DFT results

1. monoclinic ZrO2 (P2_1/c, No. 14), Pt substitutional on Zr, net spin 0 μB at charge -2 and 1 μB at charge -3: HSE (remark: one charge is never the lowest (negative U); the host also self-traps holes; such values missed their lab check) emission width at 0 K (hole capture at charge -3) 0.64 eV
2. monoclinic Ga2O3, Ir substitutional on Ga, on the Ga site with 6 O neighbours at a mean 2.00 Å, net spin 1 μB at charge +1 and 0 μB at charge 0: DD-r2SCAN (remark: the host also self-traps holes; such values missed their lab check) emission width at 0 K (hole capture at charge 0) 0.53 eV
3. hexagonal La2O3 (P-3m1), Fe on La's site, net spin 4 μB at charge -1 and 3 μB at charge -2: HSE (remark: it has rearranged away from the named sites; one vibration describes it poorly; the host also self-traps holes; such values missed their lab check) emission width at 0 K (hole capture at charge -2) 0.37 eV
4. tetragonal GeO2, Hg substitutional on Ge, net spin 1 μB at charge -1 and 0 μB at charge -2: HSE (remark: such values missed their lab check) emission width at 0 K (hole capture at charge -2) 0.58 eV